DFT results

| Crystal | System | Functional | Remark | Result |
|---|---|---|---|---|
| bond scission in CHOH* to give CH* and OH* on a β-Mo2N(001) slab terminated by Mo and N atoms | - | r2SCAN+rVV10//rev-vdW-DF2 | not checked against measurements; the program warned about an electronic state | reaction energy with each species adsorbed separately -1.75 eV |
| model SiOCH: methylated a-SiO2, 2.8 Si-CH3 nm⁻², 1.4 OH nm⁻² | reaction O-H* + HfCpCl3 → O-HfCl3* + CpH (HfCpCl3 = trichloro(cyclopentadienyl)hafnium), slab cell with a surface area of 1.45 nm² | rev-vdW-DF2//r2SCAN+rVV10 | not checked against measurements; one patch of a glass that a learned potential made; the slab may have a lower form | reaction energy to the adsorbed products, relative to the separated reactants -0.70 eV; ΔE_rxn (separated reactants → separated products) -0.16 eV; ΔE, separated reactants → separated products, annealed surface -0.25 eV; by-product desorption energy 0.53 eV |
| the reaction MoHCp(CO)3* → MoH(cyclo[CCHCHCHCH])(CO)3* + H* on Mo(110) | - | optB88-vdW//rev-vdW-DF2 | this method puts whole depositions too far uphill | reaction energy with each species adsorbed separately 0.06 eV |
| reaction Ti(N(CH3)2)3(Cp)* + H* → Ti(N(CH3)2)2(Cp)* + HN(CH3)2* on Al-terminated Al3Ti(110) | - | r2SCAN+rVV10//rev-vdW-DF2 | this method puts whole depositions too far uphill; may include the slab's own magnetism | reaction energy with each species adsorbed separately -1.56 eV |
| reaction AlH(N(CH3)3)* → AlH* + N(CH3)3* on Al-terminated γ-TiAl(110) | - | RPBE//rev-vdW-DF2 | this method puts whole depositions too far uphill | reaction energy with each species adsorbed separately -0.21 eV |
| the reaction CHC(O)CHC(C)O* + O* → CC(O)CHC(C)O* + OH* on Rh(211) | - | rev-vdW-DF2 | not checked against measurements | reaction energy with each species adsorbed separately -0.70 eV |
| reaction Ta(NH3)Cp(CO)2* → TaCp(CO)2* + NH3* on N-terminated ε-TaN(10-11) | - | r2SCAN+rVV10//rev-vdW-DF2 | this method puts whole depositions too far uphill; a bond is so stretched that an adsorbate may be little more than its pieces; a pose with a barely broken bond is lower | reaction energy with each species adsorbed separately -0.88 eV |
| the reaction H2O* + I* → HI* + OH* on Si-terminated NiSi2(111) | - | optB88-vdW//rev-vdW-DF2 | not checked against measurements | reaction energy with each species adsorbed separately 0.17 eV |
| hydroxylated monoclinic ZrO2 (-111) surface with a bridging OH density of 4.5 nm⁻² | reaction O-H* + Ru(EtCp)2 → O-Ru(EtCp)* + EtCpH (Ru(EtCp)2 = bis(ethylcyclopentadienyl)ruthenium) at a full inhibitor layer of aniline (bound by aniline + OH* → C6H6N* + H2O; 2.3 per nm²), less one molecule per cell,, slab cell with a surface area of 1.33 nm² | r2SCAN+rVV10 | not checked against measurements; the separated products may be too high | ΔE_rxn (separated reactants → separated products) 1.42 eV |
| formation of acac* and O* from CH3C(O)2CHC(CH3)O* on the (111) surface of Cu | acac: acetylacetonate | optB88-vdW//rev-vdW-DF2 | not checked against measurements | reaction energy with each species adsorbed separately -0.33 eV |
| elementary step AlClF* → AlF* + Cl* at the Al/Ir-terminated (110) surface of IrAl | - | optB88-vdW//rev-vdW-DF2 | this method puts whole depositions too far uphill | reaction energy with each species adsorbed separately 0.36 eV |
| dissociation of adsorbed OSiO into SiO* and O* on Si-terminated TaSi2(10-12) | - | r2SCAN+rVV10//rev-vdW-DF2 | not checked against measurements; the surface itself rearranges | reaction energy with each species adsorbed separately -0.29 eV |
| the reaction CH2CH* + O* → CH2C* + OH* on Ru(0001) | - | r2SCAN+rVV10//rev-vdW-DF2 | not checked against measurements | reaction energy with each species adsorbed separately 0.24 eV |
| *CH2CHCHCH2O → *CH2CHCHCH2 + *O over Ir(211) | - | RPBE//rev-vdW-DF2 | not checked against measurements | reaction energy with each species adsorbed separately -0.79 eV |
| dissociation of adsorbed SiI2CH2CHCH2 into SiICH2CHCH2* and I* on Si-terminated CoSi2(111) | - | RPBE//rev-vdW-DF2 | not checked against measurements | reaction energy with each species adsorbed separately -0.29 eV |
| amorphous HfO2 with 6.7 OH per nm² | reaction [C6H5S]* + Hf(NMe2)4 → NMe2* + [C6H5S]Hf(NMe2)3 (Hf(NMe2)4 = tetrakis(dimethylamido)hafnium) at a full inhibitor layer of benzenethiol (bound by PhSH + OH* → C6H5S* + H2O; 4.2 per nm²), less one molecule per cell,, 1.19 nm² cell | HSE06-D3(BJ)//r2SCAN+rVV10 | not checked against measurements; one patch of a glass that a learned potential made; the separated products may be too high | ΔE_rxn (separated reactants → separated products) 0.09 eV |
| dissociation of adsorbed Ru(C2H5)Cl(CO)3 into Ru(C2H4)Cl(CO)3* and H* on Al-terminated RuAl(100) | - | optB88-vdW//rev-vdW-DF2 | this method puts whole depositions too far uphill | reaction energy with each species adsorbed separately 0.29 eV |
| otherwise clean Si(001)-2×1 with one Sb atom as the first atom's dimer partner | reaction H* + H* → H2(g) (recombinative desorption) at neighbouring atoms of two dimers in one row (Si-H and Si-H), lateral cell area of 2.36 nm² | r2SCAN+rVV10 | not checked against measurements; a bare dimer is flat rather than buckled in some state | reaction energy to the separated products 2.14 eV; surface reaction energy excluding product desorption 2.18 eV; product desorption energy -0.04 eV |
| surface reaction Al(CH3CH(CH2)CH3)3(ads) + NiCl2(ads) → Al(CH3CH(CH2)CH3)3Cl(ads) + NiCl(ads) on Al/Ni-terminated NiAl(110) | - | RPBE//rev-vdW-DF2 | this method puts whole depositions too far uphill | reaction energy with each species adsorbed separately 0.18 eV |
| amorphous Al2O3 with 7.2 OH per 100 Å² of surface | reaction [C6H4N3]* + MoCl5 → Cl* + [C6H4N3]MoCl4 at a full inhibitor layer of benzotriazole (bound by benzotriazole + OH* → C6H4N3* + H2O; 3.6 per nm²), less one molecule per cell,, slab cell with a surface area of 1.11 nm² | r2SCAN+rVV10 | not checked against measurements; one patch of a glass that a learned potential made; the slab has a lower form | ΔE_rxn (separated reactants → separated products) 0.47 eV |
| clean Si(001) 2×1 | reaction GeCl2(g) → GeCl2* (addition to dangling bonds; the Ge atom bridges the two sites) at the two atoms of one dimer (bare Si and bare Si), lateral cell area of 2.36 nm² | rev-vdW-DF2//r2SCAN+rVV10 | not checked against measurements; other bonds change too | reaction energy relative to the separated reactants -2.04 eV |
| amorphous Si3N4 with surface densities of 4.3 NH2 and 4.3 NH per nm² | reaction N-H* + SiH2(NEt2)2 → N-SiH2(NEt2)* + HNEt2 (SiH2(NEt2)2 = bis(diethylamino)silane), slab cell with a surface area of 2.33 nm² | rev-vdW-DF2//r2SCAN+rVV10 | not checked against measurements; its edge-sharing tetrahedra may be unusually reactive; one patch of a glass that a learned potential made; the slab has a lower form | reaction energy to the adsorbed products, relative to the separated reactants -0.81 eV; ΔE_rxn (separated reactants → separated products) -0.51 eV; by-product desorption energy 0.30 eV |
| the reaction SiF4* → SiF3* + F* on Si-terminated NbSi2(10-12) | - | rev-vdW-DF2 | not checked against measurements | reaction energy with each species adsorbed separately -0.31 eV |
| (100)-(2×1) Si0.5Ge0.5 with one F on each dimer atom | etch step (*Si)2(*SiF)GeF → the surface without it + GeF2(g) (GeF2 leaving, with its neighbour's F), starting geometry around one Ge atom: Ge-F bond of 1.74 Å, Ge-Si bonds of 2.40, 2.41 and 2.46 Å, in a cell of 1.22 nm² | HSE06-D3(BJ)//r2SCAN+rVV10 | not checked against measurements; one random arrangement of the alloy | reaction energy to separated products at the most favourable site found 4.89 eV |
| the reaction NH2* + O* → NH* + OH* on Ni-terminated δ-Ni2Si(100) (axes b < a < c) | - | optB88-vdW//rev-vdW-DF2 | not checked against measurements | reaction energy with each species adsorbed separately 0.50 eV |
| the reaction Pt(CH2CHCH2)(CH2CHCH)* → Pt(CH2CHCH2)* + CH2CHCH* on Si-terminated PtSi(011) (axes b < a < c) | - | r2SCAN+rVV10//rev-vdW-DF2 | this method puts whole depositions too far uphill | reaction energy with each species adsorbed separately -0.26 eV |
| reaction Hf(N(CH3)2)N* → Hf(N(CH3)2)* + N* on Hf/N-terminated HfN(100) | - | rev-vdW-DF2 | this method puts whole depositions too far uphill; the program warned about an electronic state | reaction energy with each species adsorbed separately 2.80 eV |
| reaction AlH(Cp)* → AlH* + (Cp)* on Al/Sc-terminated Al3Sc(111) | - | r2SCAN+rVV10//rev-vdW-DF2 | this method puts whole depositions too far uphill | reaction energy with each species adsorbed separately -0.44 eV |
| SiH2Cl2* → SiHCl2* + H* on the Si-terminated C54-TiSi2(111) surface | - | optB88-vdW//rev-vdW-DF2 | not checked against measurements | reaction energy with each species adsorbed separately -0.53 eV |
| Ta2O5 in the amorphous state | reaction Ta-O + HF → Ta-F + H-O of one molecule with one Ta-O bond, lowest located in a site search for this bond type | PBE0-D3(BJ) on r2SCAN+rVV10 geometries | the same calculation in r2SCAN+rVV10 missed its lab check on reaction energies; a learned potential made the glass; the search is unsure in glasses with a metal; the attacked bond doesn't fully break | E(product) − E(empty glass) − E(free molecule) -1.14 eV |
| 4H-SiC (11-20) surface with the remaining sites H-covered | reaction SiCl2(g) → SiCl2* (addition to dangling bonds; one Si atom bonds to the bare site) at a bare Si atom, C-H at a neighbouring site, 1.07 nm² periodic surface cell | RPBE//r2SCAN+rVV10 | not checked against measurements | reaction energy relative to the separated reactants -0.94 eV |
| reaction cyclo[CCHCHCHCH]* → CHCHCHCHC* on Si-terminated ZrSi2(021) (axes c < a < b) | - | RPBE//rev-vdW-DF2 | not checked against measurements | reaction energy with each species adsorbed separately 0.28 eV |